First-principles data

compound, space group, theory, energy of mixing from Mg2BiPO6 and Mg2SbPO6 in the Cmcm structure [meV/atom]
Mg4BiSbP2O12, #38, PBEsol, -1.774